Cu3Ge (copper germanide) (space group Pm-3m) / r2SCAN / reflectance (450 nm): 41 % / reflectance (550 nm): 75 % / reflectance (633 nm): 89 % / reflectance (650 nm): 89 %
Ca2La3 (space group R-3m) / r2SCAN / volume: 40 Å³ per atom